Calculated properties

DFT (r2SCAN) predicts that CaAuZnAl2 (space group Imm2) has a mean Bader effective charge Q_B of Ca of 1.42 e, a mean Bader effective charge Q_B of Au of -2.22 e, a mean Bader effective charge Q_B of Zn of -0.36 e and a mean Bader effective charge Q_B of Al of 0.58 e. DFT (r2SCAN) predicts that Ca2VO4Cl (space group Pbcm) has a mean Bader effective charge Q_B of Ca of 1.64 e, a mean Bader effective charge Q_B of V of 2.23 e, a mean Bader effective charge Q_B of O of -1.17 e and a mean Bader effective charge Q_B of Cl of -0.81 e. DFT (r2SCAN) gives SrHgRuO5 (space group P6_3/m) a mean Bader effective charge Q_B of Sr of 1.69 e, a mean Bader effective charge Q_B of Hg of 1.03 e, a mean Bader effective charge Q_B of Ru of 2.18 e and a mean Bader effective charge Q_B of O of -0.98 e. DFT (r2SCAN) predicts that Na2Ni2USe4 (space group P-1) has a mean Bader effective charge Q_B of Na of 0.87 e, a mean Bader effective charge Q_B of Ni of 0.31 e, a mean Bader effective charge Q_B of U of 1.87 e and a mean Bader effective charge Q_B of Se of -1.05 e.